Computed values

Formula & Space group & Case & Functional & Result \\
\hline
Zr$_{4}$V$_{2}$C$_{3}$N$_{3}$ & P3m1, #156 & Mo$_{\mathrm{V}}$ defect (next to 6 N), 1 out of 6 & r²SCAN & density of states N(E) averaged over approximately E$_{F}$ ± 0.4 eV 0.338 states/eV per atom; spin polarization near the Fermi level 25.40 %; net magnetic moment of the simulation cell (spin only) 2.905 μB; largest local spin magnetic moment μ$_{spin}$ 1.712 μB \\
Ba2Mg3Al & R-3m & neutral Mg interstitial, 24-atom cell & r²SCAN & density of states N(E) averaged over approximately E$_{F}$ ± 0.4 eV 0.663 states/eV per atom \\
Hf$_{3}$Zr$_{3}$C$_{2}$N$_{4}$ & P3m1, #156 & neutral V$_{\mathrm{Zr}}$ defect (site 1 of 3), 36-atom supercell & HSE06 & density of states N(E) averaged over approximately E$_{F}$ ± 0.4 eV 0.207 states/eV per atom \\
GeSi$_{4}$C$_{2}$ & Cm, #8 & - & PBEsol & density of states N(E) averaged over approximately E$_{F}$ ± 0.4 eV 0.207 states/eV per atom \\